Simulation summary

Crystal & Symmetry & Theory & Result \\
\hline
Y4GeCBi & Cmcm, #63 & DFT-r2SCAN & average Y Bader charge 1.63 e; average Ge Bader charge -2.25 e; average C Bader charge -2.32 e; average Bi Bader charge -1.94 e \\
K2CrF5 & Pnma, #62 & r²SCAN+U & average K Bader charge 0.90 e; average Cr Bader charge 2.04 e; average F Bader charge -0.77 e \\
olivine MnFeSiO4 & - & r²SCAN+U & average Mn Bader charge 1.54 e; average Fe Bader charge 1.51 e; average Si Bader charge 3.29 e; average O Bader charge -1.59 e \\
Ir7Sn4B3 & P6_3/m, #176 & DFT-r2SCAN & average Ir Bader charge -0.58 e; average Sn Bader charge 0.84 e; average B Bader charge 0.22 e \\
CaFe2Al3 & Cmcm, #63 & DFT-r2SCAN & average Ca Bader charge 1.36 e; average Fe Bader charge -1.74 e; average Al Bader charge 0.71 e \\
K3BrF2 & Immm, #71 & r²SCAN+rVV10 & average K Bader charge 0.86 e; average Br Bader charge -0.83 e; average F Bader charge -0.87 e \\
Ba16Re6O37 & C2/m, #12 & DFT-r2SCAN & average Ba Bader charge 1.61 e; average Re Bader charge 3.10 e; average O Bader charge -1.20 e \\
KNi4(PO4)3 & Pnnm & r²SCAN+U & average K Bader charge 0.89 e; average Ni Bader charge 1.41 e; average P Bader charge 3.86 e; average O Bader charge -1.51 e \\
Ca3IBr5 & Cmmm, #65 & r²SCAN+rVV10 & average Ca Bader charge 1.57 e; average I Bader charge -0.75 e; average Br Bader charge -0.79 e \\
Sr5Rh19P12 & P-62m, #189 & DFT-r2SCAN & average Sr Bader charge 1.35 e; average Rh Bader charge -0.19 e; average P Bader charge -0.26 e \\
Ba2Au5In3 & Ibam, #72 & DFT-r2SCAN & average Ba Bader charge 1.37 e; average Au Bader charge -0.83 e; average In Bader charge 0.47 e \\
In2Ga4Sn & Cmmm, #65 & DFT-r2SCAN & average In Bader charge 0.12 e; average Ga Bader charge -0.08 e; average Sn Bader charge 0.09 e \\
VFeZn & P3m1 & DFT-r2SCAN & average V Bader charge 0.67 e; average Fe Bader charge -0.35 e; average Zn Bader charge -0.32 e \\
SrNi5Zn7 & Imm2, #44 & DFT-r2SCAN & average Sr Bader charge 1.30 e; average Ni Bader charge -0.36 e; average Zn Bader charge 0.07 e \\
Dy2Zn17 & P6_3/mmc, #194 & DFT-r2SCAN & average Dy Bader charge 1.52 e; average Zn Bader charge -0.18 e \\
PtAu3Bi6 & P21/c & r²SCAN+rVV10 & average Pt Bader charge -0.91 e; average Au Bader charge -0.56 e; average Bi Bader charge 0.43 e \\
CaNi3Ge2 & P6/mmm & DFT-r2SCAN & average Ca Bader charge 1.40 e; average Ni Bader charge -0.34 e; average Ge Bader charge -0.19 e \\
BaZnOTe & Cmcm & r²SCAN+rVV10 & average Ba Bader charge 1.47 e; average Zn Bader charge 0.87 e; average O Bader charge -1.38 e; average Te Bader charge -0.96 e \\
Y2RhPd3Ge4 & P-4m2 & DFT-r2SCAN & average Y Bader charge 1.78 e; average Rh Bader charge -0.67 e; average Pd Bader charge -0.89 e; average Ge Bader charge -0.06 e \\
YCuIn & Pmma, #51 & DFT-r2SCAN & average Y Bader charge 1.60 e; average Cu Bader charge -1.04 e; average In Bader charge -0.56 e \\
Ti5NbMn4 & P4/mmm, #123 & DFT-r2SCAN & average Ti Bader charge 1.07 e; average Nb Bader charge -0.60 e; average Mn Bader charge -1.19 e \\
Y2MnHfO6 & P21/c & r²SCAN+U & average Y Bader charge 2.23 e; average Mn Bader charge 1.52 e; average Hf Bader charge 2.64 e; average O Bader charge -1.44 e \\
Hf8C4N & R-3m, #166 & DFT-r2SCAN & average Hf Bader charge 1.39 e; average C Bader charge -2.31 e; average N Bader charge -1.93 e \\
tetragonal BaBi4Ti4O15 & - & DFT-r2SCAN & average Ba Bader charge 1.56 e; average Bi Bader charge 2.00 e; average Ti Bader charge 2.33 e; average O Bader charge -1.26 e \\
C14H11N3S & C2 & r²SCAN+rVV10 & average C Bader charge 0.12 e; average H Bader charge 0.11 e; average N Bader charge -1.00 e; average S Bader charge 0.11 e \\
NaBaIrF6 & P312 & DFT-r2SCAN & average Na Bader charge 0.90 e; average Ba Bader charge 1.77 e; average Ir Bader charge 1.72 e; average F Bader charge -0.73 e \\
Y2Rh4Ga3Ge & P-4m2, #115 & DFT-r2SCAN & average Y Bader charge 1.83 e; average Rh Bader charge -1.08 e; average Ga Bader charge 0.22 e; average Ge Bader charge 0.02 e \\
CaSb2O4 & P4_2/mbc, #135 & DFT-r2SCAN & average Ca Bader charge 1.58 e; average Sb Bader charge 1.88 e; average O Bader charge -1.34 e \\
NiSiAsP2 & Cm, #8 & DFT-r2SCAN & average Ni Bader charge 0.09 e; average Si Bader charge 1.20 e; average As Bader charge -0.58 e; average P Bader charge -0.35 e \\
La3PtCu2In3 & P-62m, #189 & DFT-r2SCAN & average La Bader charge 1.36 e; average Pt Bader charge -1.53 e; average Cu Bader charge -0.97 e; average In Bader charge -0.20 e \\
Mg5BiSb2 & Immm, #71 & r²SCAN+rVV10 & average Mg Bader charge 1.46 e; average Bi Bader charge -2.20 e; average Sb Bader charge -2.55 e \\
Nb12NiAl3 & Pmmm & DFT-r2SCAN & average Nb Bader charge 0.16 e; average Ni Bader charge -1.14 e; average Al Bader charge -0.25 e \\